Computed values

Crystal  Space group  System  Functional  Remark  Result
BiAsSe  Pnma  (110) surface, 8.7 Å film  r2SCAN+D3(BJ)-ATM+SOC  -  electron affinity χ 4.1 eV
Hf2Ni4ZnIn  -  film with its surfaces parallel to the (10-10) planes, thickness ≈ 7 Å  DFT-r2SCAN  -  workfunction 4.0 eV
In6P2As3Sb  P2/m  (110) surface, 3.4 Å film  DFT-PBEsol  -  electron affinity χ 4.5 eV
ordered CoGe0.2Si0.8 (110) surface  #83  13.6 Å slab  PET-OMat-S (machine-learned potential)  -  surface formation energy 1.0 J/m^2
Al4N2PAs  P3m1  (11-20) surface, 3.5 Å film  DFT-PBEsol  -  surface formation energy 0.4 J/m^2
Mo3SnS7Te  #156  -  rVV10  -  average DOS within approximately ±0.4 eV of the Fermi level 0.120 states/eV per atom; VRH shear modulus G 24.05 GPa; isotropic Young's modulus in the Voigt–Reuss–Hill (VRH) scheme 62.39 GPa; stiffness matrix element C11 169.7 GPa; stiffness matrix element C12 51.30 GPa; stiffness matrix element C13 12.41 GPa
ordered La4As2.5P0.5  #82  Zr atom occupying a La lattice site (ZrLa) (9-fold site), 1 out of 16  DFT-r2SCAN  -  a-axis lattice constant 9.105 Å; unit cell dimension c 9.213 Å; average distance from the dopant site to its 9 nearest neighbors 3.249 Å; relative change in volume per atom -1.821 %
Nb2CuSi2  #71  -  PET-OMAD-S (machine-learned potential)  without LO-TO splitting  highest Γ-point phonon frequency 448 cm-1
GeO2 (germanium oxide)  #33  neutral O interstitial (O_i), in the oxygen-rich limit, using a cell of 24 atoms  DFT (LDA)  -  ΔEf 1.6 eV
U4SbPN4  #65  -  DFT-PBEsol  -  average DOS within approximately ±0.4 eV of the Fermi level 1.569 states/eV per atom; spin polarisation of the electronic states near the Fermi level 81.81 %; ω_max(Γ) of the simulation cell 592.6 cm-1; largest local magnetic moment (spin contribution) 1.158 μB; energy relative to the composition-weighted average of U2SbN2 and U2PN2 in their I4/mmm forms 35.01 meV per atom
Sc3Ni7B2  C2/m  neutral N interstitial, 36-atom cell  DFT-r2SCAN  -  average DOS within approximately ±0.4 eV of the Fermi level 0.509 states/eV per atom
Fe3Co4Ge2  #164  Ga atom occupying a Ge lattice site (GaGe), 1 out of 8  DFT-PBEsol  -  average DOS within approximately ±0.4 eV of the Fermi level 0.780 states/eV per atom; spin polarisation of the electronic states near the Fermi level -44.29 %; net spin magnetisation per cell 49.96 μB; largest local magnetic moment (spin contribution) 2.778 μB
Mg2LaInSi  I4mm  Pb substituting for Mg, 1 in 10  DFT-HSE06  -  average DOS within approximately ±0.4 eV of the Fermi level 0.383 states/eV per atom
CaHf3N4  #194  -  DFT-PBEsol  -  formation energy per atom -1.8 eV per atom
B2NP (100) surface  #115  7.2 Å slab  DFT-r2SCAN  -  ionization energy 5.0 eV
monoclinic aluminium niobate (001) surface  #12  12.3 Å slab  DFT-r2SCAN  -  ionization energy 7.2 eV
Ta3Re3S11Cl  #1  pair in the middle configuration  HSE06+D3(BJ)  doubtful: it includes the strain energy of another functional's geometry  pair interaction energy E_int (negative values indicate attraction) 0.637 eV
ScInS3  -  La substituting for Sc in a sheet, 1 in 4  HSE12s  doubtful  electron affinity χ 4.0 eV
TaGeSb  -  film with its surfaces parallel to the (100) planes, around 7 Å in thickness, indices relative to the ordered structure's axes, outermost Ta exchanged for Zr  DFT (LDA)  -  average DOS within approximately ±0.2 eV of the Fermi level 0.528 states/eV per atom
ordered In0.75Ga0.25SeTe  #1  -  HSEsol  -  directionally averaged hole effective mass (harmonic mean) 0.395 m0
Pd5Zn  #12  -  DFT-HSE06  -  calculated electronic band gap 0.0 eV
Na2MgSnSe4 (100) surface  #82  6.9 Å slab  DFT-HSE06  -  calculated minimum direct band gap 2.758 eV
Rh2ZnGe (110) surface  #225  4.2 Å slab  DFT-HSE06  -  workfunction 4.7 eV
Ti3RhIr8  #10  -  PET-OMat-S (machine-learned potential)  -  ΘD (elastic) 421.5 K
ZrTa2NbN4  #187  -  DFT-PBEsol  -  average DOS within approximately ±0.2 eV of the Fermi level 0.209 states/eV per atom; VRH shear modulus G 201.2 GPa; isotropic Young's modulus in the Voigt–Reuss–Hill (VRH) scheme 501.6 GPa; stiffness matrix element C11 612.0 GPa; stiffness matrix element C12 206.3 GPa; stiffness matrix element C13 172.2 GPa
HfRuSi (010) surface  #62  6.1 Å slab  DFT-r2SCAN  -  average DOS within approximately ±0.2 eV of the Fermi level 0.560 states/eV per atom
Ru3Co2Ni  P3m1  (11-20) surface, 5.3 Å film  DFT-r2SCAN  doubtful  total magnetic moment per atom 0.9 μ_B/atom
YAsS4  #2  -  DFT (LDA)  -  me* 0.79 m0
Ti4NbMo3C4  R3m  neutral H interstitial, 24-atom cell  DFT (LDA)  -  average DOS within approximately ±0.4 eV of the Fermi level 0.769 states/eV per atom
ordered GaTe0.5Se0.5  #187  As atom occupying a Te lattice site (AsTe), 1 out of 8  r2SCAN+D3(BJ)  doubtful: the moment doesn't fit the electron count, so bands are partly filled on this k-mesh  net spin magnetisation per cell 0.556 μB; largest local magnetic moment (spin contribution) 0.053 μB
LaCuIn2 (001) surface  #63  10.9 Å slab  r2SCAN+SOC  -  workfunction 4.1 eV
Rh5CoAl4  P4/mmm  (110) surface, 8.3 Å film  DFT-r2SCAN  -  workfunction 4.8 eV